First-principles data

cubic cobalt disilicide (Fm-3m, cubic), freestanding 0.61 nm thick membrane with (111) surface orientation, made, conduction along [10-1] at 300 K, slab of 6 atomic layers cleaved to leave Si 0.77 Å above the underlying Co plane on each face, ordered array of 8.2 H adatoms per nm² on the upper face
functional: r²SCAN
remark: not checked against measurements
ballistic electrical conductance per unit width with a rigid -0.2 eV shift of the Fermi level: 5.93 G₀/nm
ballistic electrical conductance per unit width with a rigid -0.1 eV shift of the Fermi level: 5.20 G₀/nm
ballistic electrical conductance per unit width with a rigid +0.1 eV shift of the Fermi level: 3.87 G₀/nm
ballistic electrical conductance per unit width with a rigid +0.2 eV shift of the Fermi level: 3.81 G₀/nm

Mo (Im-3m), free-standing 1.18 nm thick (111) film, 13 atomic layers, 300 K, current along [1-21]
functional: PBEsol + non-self-consistent spin-orbit coupling on rescaled r2SCAN geometries
remark: not checked against measurements
ballistic electrical conductance per unit width with a rigid -0.2 eV shift of the Fermi level: 10.1 G₀/nm
ballistic electrical conductance per unit width with a rigid -0.1 eV shift of the Fermi level: 9.26 G₀/nm
ballistic electrical conductance per unit width with a rigid +0.1 eV shift of the Fermi level: 6.58 G₀/nm
ballistic electrical conductance per unit width with a rigid +0.2 eV shift of the Fermi level: 8.22 G₀/nm